Simulation summary

r2SCAN meta-GGA gives Sn2Ni2NbSc in Pmn2_1 a mean Bader basin volume (Sc) of 11.3 Å³, a mean Bader basin volume (Nb) of 15.9 Å³, a mean Bader basin volume (Ni) of 17.0 Å³ and a mean Bader basin volume (Sn) of 24.1 Å³.
r2SCAN meta-GGA predicts that PtGe in P63/mmc has a states at the Fermi level of 0.41 per eV per atom.
r²SCAN+U gives CrLiSi2O6 pyroxene in P2_1/c an electron mass (at 18° from the normal to the bc plane) of 5.7 m_e, an electron mass (along b) of 6.0 m_e and an electron mass (at 18° from c) of 29 m_e.
r2SCAN meta-GGA predicts that Al5RuHf in P4/mmm has a field gradient Vzz (Hf) of -11.7 ×10²¹ V/m², a field gradient's asymmetry (Hf) of 0.00, a quadrupole coupling size (Hf) of 955 MHz, a highest NQR line (Hf) of 205 MHz, a field gradient Vzz (Ru) of 0.56 ×10²¹ V/m² and a field gradient's asymmetry (Ru) of 0.00.
r²SCAN shifted to the HSE06 gap gives PtOsTi2Sb2 in I-42d a refractive index at long wavelengths of 3.97, an electronic permittivity of 15.7, a refractive index at 589 nm of 5.31, a birefringence at long wavelengths of 0.003, a birefringence at 589 nm of 0.034 and an onset of direct absorption at 1 per μm of 1.95 eV.
r2SCAN meta-GGA predicts that Pd5CuZn2 in Pbam has an electrons per atom (filled shells, Pd 4d) of 9.5, a band centre from the Fermi level (filled shells, Pd 4d) of -2.54 eV, an electrons per atom (filled shells, Cu 3d) of 9.8, a band centre from the Fermi level (filled shells, Cu 3d) of -2.05 eV, an electrons per atom (filled shells, Zn 3d) of 10 and a band centre from the Fermi level (filled shells, Zn 3d) of -6.94 eV.
r²SCAN+rVV10 gives U2Cs2Te5 in Cmce a magnetic moment of 0.44 μB/atom.
r2SCAN meta-GGA gives YLaSi in P4/nmm a wavelength (dip in reflectance) of 440 nm and a reflectance (dip in reflectance) of 43 %.
r²SCAN+rVV10 gives C12H23Al2NO in P-1 a volume of 9.0 Å³/atom.
HSE06 hybrid DFT gives C13H11BrO2 in P21 a computed band gap of 2.85 eV.
r2SCAN meta-GGA gives TlLa5S8 in I-4 a distance to the next valence band of 0.76 eV.
r2SCAN meta-GGA gives Ga2AgPd3 in P4/mmm a permittivity at 633 nm (ε1) of -7.6 and a permittivity at 633 nm (ε2) of 11.